Simulation summary

- TcAl4 (space group Cm): r2SCAN plasma energy 2.07 eV, √⟨v_F²⟩ 2.54 ×10⁵ m/s, λ × ρ<sub>0</sub> 33.2 ×10⁻¹⁶ Ω m², lowest plasma frequency ω<sub>p</sub> 1.66 eV, maximum plasma frequency 2.56 eV, ρ<sub>0λ</sub> along the best axis 26.0 ×10⁻¹⁶ Ω m²
- Sc<sub>3</sub>Ga<sub>2</sub>Al (space group #65): r2SCAN plasma energy 3.53 eV, √⟨v_F²⟩ 4.78 ×10⁵ m/s, λ × ρ<sub>0</sub> 20.4 ×10⁻¹⁶ Ω m², lowest plasma frequency ω<sub>p</sub> 3.43 eV, maximum plasma frequency 3.58 eV, ρ<sub>0λ</sub> along the best axis 19.6 ×10⁻¹⁶ Ω m²
- Ca<sub>2</sub>AgGa<sub>3</sub>Al<sub>4</sub> (space group #115): r2SCAN plasma energy 4.16 eV, √⟨v_F²⟩ 7.72 ×10⁵ m/s, λ × ρ<sub>0</sub> 23.4 ×10⁻¹⁶ Ω m², lowest plasma frequency ω<sub>p</sub> 1.75 eV, maximum plasma frequency 4.95 eV, ρ<sub>0λ</sub> along the best axis 17.0 ×10⁻¹⁶ Ω m²
- Ca<sub>3</sub>LaZn<sub>8</sub> (space group #160): r2SCAN plasma energy 4.14 eV, √⟨v_F²⟩ 5.21 ×10⁵ m/s, λ × ρ<sub>0</sub> 15.8 ×10⁻¹⁶ Ω m², lowest plasma frequency ω<sub>p</sub> 3.79 eV, maximum plasma frequency 4.30 eV, ρ<sub>0λ</sub> along the best axis 14.5 ×10⁻¹⁶ Ω m²